First-principles data

When InCuO (space group Cmme, orthorhombic) is calculated with GGA-PBEsol, the longest center-to-vertex distance in the O coordination polyhedron is 1.819 Å.
When NiPt3 (space group P4/mmm) is calculated with GGA-PBEsol (remark: not the ground state), the E_f is 0.0 eV per atom.
When ordered Be2Hf0.25Ti0.75 (space group Fmmm, orthorhombic) (keeping the Be8HfZr3 lattice) is calculated with r2SCAN+SOC, the calculated band-gap energy is 0.0 eV.
We ran rev-vdW-DF2 on CaO and found that its B0 is 110 GPa. In the lab, it shows a bulk modulus of 111 GPa (lime, 298 K, isothermal).
When C6H14N2O10 (space group P-1, triclinic) is calculated with vdW-DF3-opt2, the average electron effective mass is 4.95 m_0.
We ran HSE06 hybrid DFT on Li3Ba2SrAsSb2 (space group Amm2, orthorhombic) and found that its calculated band-gap energy is 1.5 eV.
We ran HSE06+BSE on C8H6Br4 (space group P-1, triclinic) and found that its binding energy Eb of the lowest-energy direct exciton is 1.264 eV, its energy of the lowest optically active exciton is 2.806 eV and its refractive index n at 589 nm with electron-hole interaction is 2.052.
We ran PBEsol+DMFT on Cu2Sn3ZnO6 (space group P4mm) (on the lattice of Cd2Sn3ZnO6) and found that its highest long-lived on-site d-electron moment in the paramagnetic (PM) phase is 0.016 Bohr magnetons, its largest unscreened (instantaneous) d-shell local moment is 0.290 Bohr magnetons and its quasiparticle mass renormalization is 1.001.
When ordered Al0.75Ga0.25PS3Se (space group P1, triclinic) (biaxial ε∥ = -0.5%, (001) plane) is calculated with r2SCAN meta-GGA, the harmonic mean of the directional hole effective masses is 0.941 m_0, the E_strained − E_unstrained is 0.249 meV atom⁻¹ and the half-trace of the in-plane stress tensor (compression negative) is -0.278 GPa.
We ran GGA-PBEsol on alpha-MoGe2 and found that its B0 is 176 GPa.
When ordered Hf0.5Zr0.5O2 (space group P-4m2, tetragonal) ((001)-plane biaxial strain: +2.4%, cell clamped out of plane) is calculated with GW (G₀W₀@PBE), the calculated band-gap energy is 5.4 eV.
When Sc3IrO6 (space group R-3, rhombohedral) ((0001)-plane biaxial strain: +1%, cell clamped out of plane) is calculated with SevenNet-l3i5 (machine-learned potential), the E_strained − E_unstrained is 2.899 meV atom⁻¹ and the half-trace of the in-plane stress tensor (compression negative) is 3.746 GPa.
When Ge4SF6 (space group R3, rhombohedral) is calculated with rev-vdW-DF2, the E_f is -1.8 eV per atom.
When SiO2 (space group Cc) (+4.5% shear strain between [010] and [001]) is calculated with GGA-PBEsol, the E_strained − E_unstrained is 2.342 meV atom⁻¹ and the shear stress is 1.076 GPa.
We ran rev-vdW-DF2 on 3R graphite (C) and found that its calculated band-gap energy is 0.0 eV. In experiments on C (diamond, Fd-3m), the band gap is 5.45 eV (298 K).
When MgMoF6 (space group P-31c) is calculated with GGA-PBEsol, the volume per atom is 13 Å³/atom.
When ZrIr2Au (space group P4/mmm) is calculated with r2SCAN meta-GGA, the volume per atom is 16 Å³/atom.
When KGdSeS (space group P2/m) is calculated with r2SCAN meta-GGA, the softest optical mode frequency at q = 0 (negative if unstable) is 67.02 cm-1.
When FeIrNi6 (space group P4/mmm, tetragonal) is calculated with DFT-LDA (remark: doubtful), the MCA energy (positive for easy-axis anisotropy) is 0.026 meV atom⁻¹ and the magnetocrystalline anisotropy energy density (positive for an easy axis) is 0.383 MJ/m³.
When Sn3STe2 (space group Cm, monoclinic) is calculated with HSE06 hybrid DFT, the average electron effective mass is 0.13 m_0.
We ran GGA-PBEsol on Ba2TlNbO6 (space group R-3) (-0.8% uniaxial strain along [0001]) (remark: doubtful) and found that its harmonic mean of the directional hole effective masses is 0.783 m_0.
When CsInAs (space group C2/m, monoclinic) is calculated with TM, the E_f is -0.4 eV per atom.
When TaWV2S8 (space group P3m1) is calculated with r2SCAN+D3(BJ), the total magnetic moment per atom is 0.2 μB/atom.
When Cr2CdC (space group R3m, rhombohedral) (keeping the Cr2AlC lattice) is calculated with GGA-PBEsol, the N(E) within ~0.2 eV of EF is 0.968 states/eV per atom, the Fermi-surface average of vF is 2.229 10⁵ m/s, the polycrystalline shear modulus in the Voigt-Reuss-Hill approximation is 141.8 GPa, the modulus of elasticity (Hill average) is 365.1 GPa, the elastic constant C11 is 472.9 GPa and the elastic constant C12 is 164.3 GPa.
We ran GGA-PBEsol on BaPbZr2O6 (space group Amm2, orthorhombic) (remark: doubtful) and found that its average electron effective mass is 0.67 m_0.
When SO2 (space group Aea2, orthorhombic) (ε_[010] = -1%, uniaxial) is calculated with HSE06+D3, the calculated band-gap energy is 4.5 eV.
When Sc2CuC2 (space group C2/m) is calculated with r2SCAN meta-GGA, the average distance from the Cu site to its 3 nearest neighbors is 1.996 Å.
We ran TM on HfSnS4 (space group C2/m, monoclinic) and found that its harmonic mean of the directional hole effective masses is 0.775 m_0.
When C26H8Br2F14N2O4 (space group P-1, triclinic) is calculated with r2SCAN+D3(BJ), the B0 is 11 GPa.
When ordered SiS0.5Se1.5 (space group C2/m, monoclinic) (0% unlike-species pairs, C2/m ordering) is calculated with PET-MAD-S 1.6+D3(BJ) (machine-learned potential), the energy difference ΔE with respect to the Cm ordered configuration is -1.223 meV atom⁻¹.
When CrPt12 (space group Im-3, cubic) is calculated with GGA-PBEsol (remark: not the ground state; doubtful), the total magnetic moment per atom is 0.1 μB/atom.
We ran HSE06 hybrid DFT on Cs2CaMg2Te4 (space group C2/m, monoclinic) and found that its calculated band-gap energy is 3.0 eV.